DFT results

Compound; Symmetry; System; Theory; Remark; Result
BaBe(PO4)F; Cc; (010) slab, O-terminated, with O beneath, from the bulk band edges; DFT-HSE06; -; electron affinity 0.37 eV
rhombohedral antimony; R-3m; dilute Ga solute; r2SCAN+rVV10; it replaces Sb; "dissolution energy from the elemental solute 0.21 eV; dissolution energy at saturation 0.63 eV; solute misfit volume -13.0 Å³ per solute atom"